DD-PBE0 on HSE06 geometries gives silicon substituting for boron (Si<sub>B</sub>) in c-boron nitride (charge 0, spin 1/2, about C3v symmetry, nucleus: Si with 4 N at 1.68 to 1.69 Å, part of the defect and with the most spin) (remark: this charge is never the stable one; the cell is far too small for this state) a spin density integrated over the atom's Voronoi cell of 0.042 electrons. harmonic transition-state theory on r2SCAN+rVV10//rev-vdW-DF2 predicts that the reaction CH3OH* → CH3O* + H* on Rh(111) precovered with 1.3 hfac per nm² (1.57 nm² cell, hfac: hexafluoroacetylacetonate) (remark: the same calculation in rev-vdW-DF2 missed its lab check on clean surfaces' barriers; the barrier may be too high, as the path starts above the reactants' lowest state; the slab's lower magnetic state isn't used) has a log10 k<sub>f</sub>(200 °C) in s⁻¹ of 1.5, a log10 k<sub>f</sub>(300 °C) in s⁻¹ of 3.7, a log10 k<sub>f</sub>(400 °C) in s⁻¹ of 5.2 and a log10 of the backward rate constant in site⁻¹ s⁻¹ at 300 °C and unit coverages of 3.2. RPBE on r2SCAN geometries predicts that manganese substituting for palladium (Mn<sub>Pd</sub>) in Pd<sub>2</sub>Si (dipalladium silicide) (P-62m, No. 189) (lowest-energy inequivalent site) (remark: not checked against measurements) has a solution energy of Mn relative to bulk Mn and bulk Pd of 0.71 eV. PBEsol on rescaled r2SCAN geometries predicts that a free-standing 1.91 nm thick (110) film of ZrSi2 (Cmcm) (32 atomic layers, both faces Si-terminated and cut 0.37 Å above the next Si layer, 300 K, current along [001]) (remark: not checked against measurements) has a ballistic conductance divided by width (G<sub>b</sub>/W) of 5.61 G₀/nm, a ballistic conductance per unit area of 0.230 ×10¹⁵ S/m², a ratio of ballistic conductance per cross-sectional area to that of the bulk of 0.608 and a conductivity relative to bulk at the same constant relaxation time of 0.324. r2SCAN-D4/SMD//B3LYP-D4 gives the aqueous cleavage of the Si-C bond of SiF3-CH3 (a cluster model of a low-k organosilicate) by F⁻ (6 further explicit waters, etchant at 1 mol/L, associative path) (remark: this method missed its lab check; the change with temperature is unreliable) a log10 k (Eyring, per bond, k in s⁻¹, 80 °C, 1 M etchant) of -3.8. PBEsol + defect scattering theory predicts that a vacancy–carbon defect pair (Vac<sub>Al</sub>–C<sub>i</sub>) in Al<sub>3</sub>V (vanadium trialuminide) (I4/mmm, No. 139) (V_Al at Wyckoff 4d, D0₂₂ (Al3Ti-type)) (remark: not checked against measurements; only the initial slope, as a whole at.% may add far less) has a Δρ<sub>0</sub>,avg/c in the dilute limit of 84.2 μΩ cm per at.%. r2SCAN gives ZrN (zirconium mononitride) (Fm-3m, No. 225) (one-dimensional strain normal to (111), laterally clamped) (remark: past the first instability in r2SCAN) a volume strain ε<sub>V</sub> in tension at ε = 18% of 18.0 %, a volume strain ε<sub>V</sub> in tension at ε = 21% of 21.0 %, a volume strain ε<sub>V</sub> in tension at ε = 24% of 24.0 %, a volume strain ε<sub>V</sub> in tension at ε = 27% of 27.0 %, a volume strain ε<sub>V</sub> in tension at ε = 30% of 30.0 % and a volume strain ε<sub>V</sub> in tension at ε = 33% of 33.0 %. LC-ωPBE-D3(BJ)/SMD//B3LYP-D4 gives the aqueous cleavage of the Si-O bond of Si(OSi(OH)3)F2-OSi(OH)3 (a cluster model of SiO2) by HF2⁻ (1 M etchant, 3 more waters treated explicitly, associative channel) (remark: this method missed its lab check) a ΔG‡(25 °C, largest rise from reactants or any earlier minimum) of 27.1 kJ/mol and a log10 k (Eyring, per bond, k in s⁻¹, 25 °C, 1 M etchant) of 8.0. r2SCAN+rVV10 predicts that one N atom on free-standing monolayer h-BN with a six-atom hole (one ring) whose 6 rim atoms each carry one H (at its deepest site) (remark: a lower state that displaces an atom of the sheet isn't counted) has a distance d from the membrane midplane of 1.45 Å, a q<sub>Bader</sub>(N) of -0.67 e, a local moment of N in the PAW sphere of 0.66 μB, a minimum guest-to-sheet nitrogen–boron distance r<sub>min</sub> of 1.49 Å, a shortest distance from the guest N to the sheet's N of 1.52 Å and a largest sheet-atom displacement of 0.64 Å. r2SCAN on r2SCAN+rVV10 geometries gives a C atom (in C3H7Cl2Si; bonded to 2 H and 2 C) of reacted Si(nPr)Cl3 (split into C3H7Cl2Si (on Cu and O) and Cl (on Cu)) on bare Cu2O(111) (coverage 0.81 per nm²) (remark: another termination may be more stable; the surface is metastable, as it has a lower form; includes a rearrangement of the slab; other products may be lower) a Bader atomic charge q(C) in the electronic ground state of 0.07 e, a QTAIM charge of C in the presence of the core hole, including the hole's charge of -1.06 e and an adsorbate's uptake of Bader electrons in response to core ionisation (overstates the charge transfer) of 0.15. r2SCAN on HSE06 geometries predicts that vanadium substituting for aluminum in AlN (aluminium nitride) (charge -1, spin 3/2, about C1 symmetry, nucleus: Al with 4 N at 1.83 to 1.91 Å, 3.12 Å from the atom with the most spin) has an aluminum-27 nuclear quadrupole coupling eQV_zz/h of -4.70 MHz and a spin density integrated over the atom's Voronoi cell of 0.015 electrons. LC-ωPBE-D3(BJ)/SMD//B3LYP-D4 predicts that the breaking of the Ti-O bond by HCl(aq) in titanium silicate modeled as the cluster Ti(OH)<sub>3</sub>-OSi(OH)<sub>3</sub> (extra explicit H2O: 3, etchant: 1 mol/L, preassociated, pathway: metal binds incoming ligand first) (remark: this method missed its lab check; the metal has fewer neighbors than in many solids, so may react far more easily than its film; the metal may hold too few waters; ωB97M-V's barriers on metals are below measured ones; forms with a further bridge, which can be much lower, were left out) has a ΔG‡(25 °C, largest rise from reactants or any earlier minimum) of 31.6 kJ/mol and a lg(k/s⁻¹) per bond from Eyring theory at 25 °C and c(preassociated etchant) = 1 mol/L of 7.3.